Simulation summary

1. Na2AcYTe2S2 in P2/m, No. 10: DFT (r2SCAN) (remark: doubtful: the cell and its end members may not have kept one structure) mixing energy relative to Na2AcYS4 and Na2AcYTe4 in the P2/m structure 78.19 meV/atom
2. Sr2NiO2F2 in I4/mmm, No. 139: DFT (PBEsol) single-crystal elastic constant C13 58.35 GPa, single-crystal elastic constant C33 164.9 GPa, single-crystal elastic constant C44 46.32 GPa, maximum site-projected spin moment 0.591 μ_B, Hill-averaged Poisson ratio 0.299, longitudinal acoustic velocity (polycrystalline average) 5.636 km s⁻¹
3. In2NbVO8 in P2, No. 3: DFT (r2SCAN) effective mass of electrons 2.32 m_e
4. LuH2S2Cl in P21/m, No. 11: DFT (r2SCAN) calculated band gap Eg 2.7 eV
5. Ag2PAsO6 in P-1, No. 2: DFT (r2SCAN) ΔEf -1.2 eV per atom
6. ordered CdSe0.5Te0.5 in I-42d, No. 122: bond-order (force field) wavenumber of the lowest-lying optical phonon at the Brillouin zone centre (negative if imaginary) 68.39 1/cm
7. MgTa2O6 in C2/m: hybrid DFT (HSE06) (remark: doubtful) hole effective mass mh* harmonically averaged over directions 2.387 m_e
8. MnCoNi4 in Pmm2, No. 25, 20 GPa: DFT (r2SCAN) wavenumber of the lowest-lying optical phonon at the Brillouin zone centre (negative if imaginary) 109.5 1/cm
9. Bi2SSe2 in R-3m, No. 166: rVV10 volume 29 Å³/atom
10. TaIrCu2 in I4/mmm, No. 139: PET-MAD-S 1.6 (machine-learned potential) wavenumber of the lowest-lying optical phonon at the Brillouin zone centre (negative if imaginary) 119.6 1/cm
11. VWNbRu in F-43m: hybrid DFT (HSE06) (remark: doubtful) mean Fermi velocity ⟨vF⟩ 3.127 10⁵ m/s
12. MgCdZn2Te2S2 in P2, No. 3: DFT (r2SCAN) average distance between S and its 4 nearest neighbours 2.471 Å, average distance between Te and its 4 nearest neighbours 2.691 Å
13. FeRu2Co3Ga6 in C2/m: DFT (r2SCAN) crystallographic density Dx 9.620 g/cm³, ⟨dNN⟩ 2.489 Å, a 8.252 Å, unit-cell edge length b 5.784 Å, unit-cell parameter c 6.476 Å, angle β between the conventional lattice vectors a and c 107.7 °
14. LaAlGe2 in P-3m1, No. 164: DFT (PBEsol) single-crystal elastic constant C33 116.6 GPa, single-crystal elastic constant C44 49.15 GPa, Hill-averaged Poisson ratio 0.330, longitudinal acoustic velocity (polycrystalline average) 4.368 km s⁻¹, vt (polycrystal) 2.201 km s⁻¹, Debye temperature from elastic constants 260.7 K
15. Ag5In in R32: DFT (r2SCAN) phonon contribution to the basal-plane electrical resistivity at 300 K 5.141 uOhm cm, phonon contribution to the c-axis resistivity at 300 K 4.507 uOhm cm, λ 0.220, electron mean free path at 300 K 26.03 nm
16. NbRuAs in F-43m: DFT (PBEsol) calculated band gap Eg 0.3 eV
17. RbSc2Cl7 in Cmmm, No. 65, (001) in-plane biaxial strain of -3%: evGW@r2SCAN calculated Eg (direct) 6.375 eV
18. CaZnSn in P4/nmm: DFT (PBEsol) basal-plane ρλ 28.73 10⁻¹⁶ Ω m², c-axis resistivity scaling figure of merit (ρ0λ) 66.84 10⁻¹⁶ Ω m², Hill-averaged Poisson ratio 0.271, longitudinal acoustic velocity (polycrystalline average) 4.008 km s⁻¹, vt (polycrystal) 2.245 km s⁻¹, Debye temperature from elastic constants 258.7 K
19. Sn3Ge3Se2Te4 in Cm, No. 8: r2SCAN+rVV10 (remark: doubtful: the cell's symmetry or starting geometry may have kept it from a lower structure) wavenumber of the lowest-lying optical phonon at the Brillouin zone centre (negative if imaginary) 45.50 1/cm
20. ordered MgAs0.5P3.5 in P1, No. 1: DFT (PBEsol) volume 20 Å³/atom
21. BaMg in Fd-3m, No. 227: DFT (r2SCAN) (remark: doubtful) mean Fermi velocity ⟨vF⟩ 3.709 10⁵ m/s
22. Cs2Cd3Zr2S8 in P-1, No. 2: DFT (r2SCAN) (remark: doubtful) effective mass of electrons 1.98 m_e
23. Mg2HgZnTe4 in P-4m2: DFT (PBEsol) (remark: without LO-TO splitting) highest-frequency Γ mode without LO–TO splitting 284 1/cm
24. MgCdZn3S5 in R3m, No. 160: DFT (PBEsol) calculated Eg (direct) 1.631 eV
25. Zn2SnTe3Se in Cm, No. 8: DFT (PBEsol) incompressibility 36 GPa
26. Hf2ZrVN4 in P-6m2, No. 187: r2SCAN+D3(BJ)-ATM+SOC volume 11 Å³/atom
27. IrB2 in Pmmn: DFT (LDA) density of electronic states g(E) within roughly 0.2 eV on either side of the Fermi level 0.262 states/eV per atom
28. ZrVSn in P4/nmm: DFT (PBEsol) volume 19 Å³/atom
29. Tl2HgSiSe4 in I-42m, No. 121, +2.4% [110]/[001] shear strain: DFT (PBEsol) (remark: without LO-TO splitting) highest-frequency Γ mode without LO–TO splitting 385 1/cm
30. TaMn in Pm-3m, No. 221: DFT (r2SCAN) single-crystal elastic constant C44 99.14 GPa, Hill-averaged Poisson ratio 0.283, longitudinal acoustic velocity (polycrystalline average) 5.541 km s⁻¹, vt (polycrystal) 3.046 km s⁻¹, Debye temperature from elastic constants 417.8 K
31. Ca2SrBr6 in P-62m, No. 189: DFT (r2SCAN) (remark: doubtful) hole effective mass mh* harmonically averaged over directions 0.926 m_e
32. BaAg2Zn in R-3m, No. 166: rev-vdW-DF2 volume 26 Å³/atom